At the rVV10 level, the neutral Se vacancy (V_Se) (site 2 of 2) in triclinic NbSe2ICl [P-1] (30-atom simulation cell, with respect to the elemental phases) shows a defect formation energy of 0.4 eV. At the PBEsol level, a neutral Ni vacancy (next to 1 Co, 7 Cu and 4 Ni) in CoNi2Cu5 [Pm] (32-atom cell, from the pure elements) shows a defect formation energy of 1.5 eV. According to PBEsol, the neutral La vacancy (V_La) (next to 1 Ge, 2 P and 3 Te) in monoclinic La4GePTe2 [P2/m] (32-atom simulation cell, with respect to the elemental phases) has a defect formation energy of 4.2 eV. At the SevenNet-l3i5 (machine-learned potential) level, a neutral O vacancy (site 2 of 3) in NaSrTa2O6 [Cmmm] (30-atom cell, from the pure elements) shows a defect formation energy of 6.0 eV.